Calculated properties

When the nickel cobalt oxide NiCo2O6 [C2/m, monoclinic] is calculated with r2SCAN+U+rVV10 shifted to the HSE06 gap, the long-wavelength limit of the optical refractive index n_∞ is 2.92, the electronic dielectric constant is 8.51, the n(589 nm) is 3.34, the static electronic birefringence is 0.722, the 589 nm birefringence is 0.923 and the threshold energy for direct absorption of 1 per micrometer is 2.38 eV.
We ran r2SCAN+rVV10 shifted to the HSE06 gap on the cesium iron selenide Cs2FeSe2 [Ibam, orthorhombic] and found that its long-wavelength limit of the optical refractive index n_∞ is 2.11, its electronic dielectric constant is 4.43, its n(589 nm) is 2.30, its static electronic birefringence is 0.346, its 589 nm birefringence is 0.657 and its threshold energy for direct absorption of 1 per micrometer is 2.72 eV.
We ran r2SCAN shifted to the HSE06 gap on Ag2PuF6 [Immm] and found that its long-wavelength limit of the optical refractive index n_∞ is 1.71, its electronic dielectric constant is 2.92, its n(589 nm) is 1.76, its static electronic birefringence is 0.068, its 589 nm birefringence is 0.090 and its threshold energy for direct absorption of 1 per micrometer is 2.77 eV.
We ran r2SCAN+U shifted to the HSE06 gap on the cesium cadmium uranium iodide CsCdUI6 [P312, trigonal] and found that its long-wavelength limit of the optical refractive index n_∞ is 1.90, its electronic dielectric constant is 3.60, its n(589 nm) is 2.05, its static electronic birefringence is 0.047, its 589 nm birefringence is 0.157 and its threshold energy for direct absorption of 1 per micrometer is 2.23 eV.
We ran r2SCAN shifted to the HSE06 gap on Cu2GaAsSe4 [I-42m] and found that its long-wavelength limit of the optical refractive index n_∞ is 3.41, its electronic dielectric constant is 11.7, its n(589 nm) is 3.34, its static electronic birefringence is 0.109, its 589 nm birefringence is 0.629 and its threshold energy for direct absorption of 1 per micrometer is 1.13 eV.
We ran r2SCAN+rVV10 shifted to the HSE06 gap on C4H20MnN4Te2 [C2/c, monoclinic] and found that its long-wavelength limit of the optical refractive index n_∞ is 1.87, its electronic dielectric constant is 3.51, its n(589 nm) is 1.94, its static electronic birefringence is 0.155, its 589 nm birefringence is 0.187 and its threshold energy for direct absorption of 1 per micrometer is 2.54 eV.
When the rubidium cerium oxide Rb2CeO3 [C2/m, monoclinic] is calculated with r2SCAN shifted to the HSE06 gap, the long-wavelength limit of the optical refractive index n_∞ is 1.88, the electronic dielectric constant is 3.54, the n(589 nm) is 1.93, the static electronic birefringence is 0.087, the 589 nm birefringence is 0.105 and the reciprocal dispersive power is 22.
We ran r2SCAN shifted to the HSE06 gap on La4N2S3 [C2/c, monoclinic] and found that its long-wavelength limit of the optical refractive index n_∞ is 2.48, its electronic dielectric constant is 6.13, its n(589 nm) is 2.64, its static electronic birefringence is 0.068, its 589 nm birefringence is 0.087 and its threshold energy for direct absorption of 1 per micrometer is 2.70 eV.
We ran r2SCAN shifted to the HSE06 gap on Cm5Ru2O12 [C2/m, monoclinic] and found that its long-wavelength limit of the optical refractive index n_∞ is 2.53, its electronic dielectric constant is 6.38, its n(589 nm) is 3.40, its static electronic birefringence is 0.252, its 589 nm birefringence is 1.073 and its threshold energy for direct absorption of 1 per micrometer is 1.81 eV.
When ZnFe3O(PO4)3 [P21/m, monoclinic] is calculated with r2SCAN+U shifted to the HSE06 gap, the long-wavelength limit of the optical refractive index n_∞ is 1.85, the electronic dielectric constant is 3.41, the n(589 nm) is 1.90, the static electronic birefringence is 0.064, the 589 nm birefringence is 0.075 and the reciprocal dispersive power is 20.
We ran r2SCAN+U shifted to the HSE06 gap on LaMo(PO4)2 [P-3m1] and found that its long-wavelength limit of the optical refractive index n_∞ is 1.82, its electronic dielectric constant is 3.31, its n(589 nm) is 1.85, its static electronic birefringence is 0.050, its 589 nm birefringence is 0.052 and its reciprocal dispersive power is 36.
When Ca2GeAs2 [Cmc21] is calculated with r2SCAN shifted to the HSE06 gap, the long-wavelength limit of the optical refractive index n_∞ is 3.53, the electronic dielectric constant is 12.5, the n(589 nm) is 3.81, the static electronic birefringence is 0.205, the 589 nm birefringence is 0.387 and the threshold energy for direct absorption of 1 per micrometer is 0.91 eV.
We ran r2SCAN+rVV10 shifted to the HSE06 gap on the cesium lithium osmium chloride CsLiOsCl6 [P312, trigonal] and found that its long-wavelength limit of the optical refractive index n_∞ is 1.85, its electronic dielectric constant is 3.44, its n(589 nm) is 1.74, its static electronic birefringence is 0.065, its 589 nm birefringence is 0.177 and its threshold energy for direct absorption of 1 per micrometer is 1.60 eV.
We ran r2SCAN shifted to the HSE06 gap on BaSrTi2N4 [P4mm] and found that its long-wavelength limit of the optical refractive index n_∞ is 2.63, its electronic dielectric constant is 6.90, its n(589 nm) is 2.92, its static electronic birefringence is 0.059, its 589 nm birefringence is 0.112 and its threshold energy for direct absorption of 1 per micrometer is 1.98 eV.
When SrBi2Se4 [Cmcm] is calculated with r2SCAN shifted to the HSE06 gap + spin-orbit coupling, the long-wavelength limit of the optical refractive index n_∞ is 3.95, the electronic dielectric constant is 15.6, the n(589 nm) is 4.38, the static electronic birefringence is 0.360, the 589 nm birefringence is 0.230 and the threshold energy for direct absorption of 1 per micrometer is 0.66 eV.
We ran r2SCAN+U shifted to the HSE06 gap on Ca2FeNb2O8 [C2/c] and found that its long-wavelength limit of the optical refractive index n_∞ is 2.13, its electronic dielectric constant is 4.53, its n(589 nm) is 2.20, its static electronic birefringence is 0.060, its 589 nm birefringence is 0.061 and its reciprocal dispersive power is 20.
We ran r2SCAN shifted to the HSE06 gap on K3LaGe2O7 [P63/mmc, hexagonal] and found that its long-wavelength limit of the optical refractive index n_∞ is 1.63, its electronic dielectric constant is 2.67, its n(589 nm) is 1.65, its static electronic birefringence is 0.004, its 589 nm birefringence is 0.004 and its reciprocal dispersive power is 45.
We ran r2SCAN+rVV10 shifted to the HSE06 gap on the lead gallium bromide PbGa2Br4 [Cmmm, orthorhombic] and found that its long-wavelength limit of the optical refractive index n_∞ is 2.34, its electronic dielectric constant is 5.49, its n(589 nm) is 2.59, its static electronic birefringence is 0.047, its 589 nm birefringence is 0.065 and its threshold energy for direct absorption of 1 per micrometer is 2.00 eV.
We ran r2SCAN shifted to the HSE06 gap on Ba2TbSbO6 [Fm-3m, cubic] (remark: 4f levels left out) and found that its long-wavelength limit of the optical refractive index n_∞ is 1.93, its electronic dielectric constant is 3.74, its n(589 nm) is 1.96, its reciprocal dispersive power is 46, its threshold energy for direct absorption of 1 per micrometer is 6.22 eV and its calculated excess of the optical onset over the energy gap is 0.55 eV.
When the vanadium tungsten oxide V2WO8 [Cm, monoclinic] is calculated with r2SCAN shifted to the HSE06 gap, the long-wavelength limit of the optical refractive index n_∞ is 2.28, the electronic dielectric constant is 5.20, the n(589 nm) is 2.40, the static electronic birefringence is 0.111, the 589 nm birefringence is 0.172 and the reciprocal dispersive power is 14.
We ran r2SCAN+U shifted to the HSE06 gap on the calcium chromium oxide Ca2CrO4 [C2, monoclinic] and found that its long-wavelength limit of the optical refractive index n_∞ is 2.20, its electronic dielectric constant is 4.86, its n(589 nm) is 2.38, its static electronic birefringence is 0.109, its 589 nm birefringence is 0.230 and its threshold energy for direct absorption of 1 per micrometer is 2.61 eV.
We ran r2SCAN shifted to the HSE06 gap + spin-orbit coupling on Ca2AuO2Cl [R-3m, rhombohedral] and found that its long-wavelength limit of the optical refractive index n_∞ is 2.01, its electronic dielectric constant is 4.03, its n(589 nm) is 2.09, its static electronic birefringence is 0.057, its 589 nm birefringence is 0.094 and its reciprocal dispersive power is 16.
When the zirconium tin selenide ZrSnSe4 [Imm2, orthorhombic] is calculated with r2SCAN+rVV10 shifted to the HSE06 gap, the long-wavelength limit of the optical refractive index n_∞ is 3.18, the electronic dielectric constant is 10.1, the n(589 nm) is 3.59, the static electronic birefringence is 0.432, the 589 nm birefringence is 1.062 and the threshold energy for direct absorption of 1 per micrometer is 1.44 eV.
When MgTiW(PO4)3 [Cc, monoclinic] is calculated with r2SCAN+U shifted to the HSE06 gap, the long-wavelength limit of the optical refractive index n_∞ is 1.79, the electronic dielectric constant is 3.22, the n(589 nm) is 1.82, the static electronic birefringence is 0.051, the 589 nm birefringence is 0.100 and the threshold energy for direct absorption of 1 per micrometer is 1.91 eV.
When the sodium beryllium phosphide Na4BeP2 [R-3m, rhombohedral] is calculated with r2SCAN shifted to the HSE06 gap, the long-wavelength limit of the optical refractive index n_∞ is 2.26, the electronic dielectric constant is 5.11, the n(589 nm) is 2.54, the static electronic birefringence is 0.348, the 589 nm birefringence is 0.484 and the threshold energy for direct absorption of 1 per micrometer is 2.51 eV.
We ran r2SCAN shifted to the HSE06 gap on KYRuH6 [F-43m] and found that its long-wavelength limit of the optical refractive index n_∞ is 2.17, its electronic dielectric constant is 4.72, its n(589 nm) is 2.25, its reciprocal dispersive power is 19, its threshold energy for direct absorption of 1 per micrometer is 3.74 eV and its calculated excess of the optical onset over the energy gap is 0.08 eV.
When Hg2Zn2O2(SO4)2·H2O [Pbcm, orthorhombic] is calculated with r2SCAN shifted to the HSE06 gap, the long-wavelength limit of the optical refractive index n_∞ is 1.79, the electronic dielectric constant is 3.19, the n(589 nm) is 1.81, the static electronic birefringence is 0.096, the 589 nm birefringence is 0.105 and the reciprocal dispersive power is 46.
When AcPdBr [P-3m1] is calculated with r2SCAN+rVV10 shifted to the HSE06 gap, the long-wavelength limit of the optical refractive index n_∞ is 4.02, the electronic dielectric constant is 16.1, the n(589 nm) is 2.48, the static electronic birefringence is 1.577, the 589 nm birefringence is 0.070 and the threshold energy for direct absorption of 1 per micrometer is 0.81 eV.
When the thallium plutonium hafnium selenide Tl2Pu2HfSe6 [C2/m, monoclinic] is calculated with r2SCAN+rVV10 shifted to the HSE06 gap, the long-wavelength limit of the optical refractive index n_∞ is 2.61, the electronic dielectric constant is 6.81, the n(589 nm) is 2.88, the static electronic birefringence is 0.167, the 589 nm birefringence is 0.348 and the threshold energy for direct absorption of 1 per micrometer is 2.29 eV.
When BiIn2Se4 [P4/nnc] is calculated with r2SCAN+rVV10 shifted to the HSE06 gap, the long-wavelength limit of the optical refractive index n_∞ is 2.86, the electronic dielectric constant is 8.19, the n(589 nm) is 3.24, the static electronic birefringence is 0.076, the 589 nm birefringence is 0.132 and the threshold energy for direct absorption of 1 per micrometer is 2.61 eV.
We ran r2SCAN shifted to the HSE06 gap on Na3ZnH5 [I4/mcm] and found that its long-wavelength limit of the optical refractive index n_∞ is 1.77, its electronic dielectric constant is 3.12, its n(589 nm) is 1.82, its static electronic birefringence is 0.016, its 589 nm birefringence is 0.017 and its reciprocal dispersive power is 21.
When Ba3PoO6 [P21/c, monoclinic] is calculated with r2SCAN shifted to the HSE06 gap, the long-wavelength limit of the optical refractive index n_∞ is 1.96, the electronic dielectric constant is 3.86, the n(589 nm) is 2.02, the static electronic birefringence is 0.021, the 589 nm birefringence is 0.023 and the reciprocal dispersive power is 23.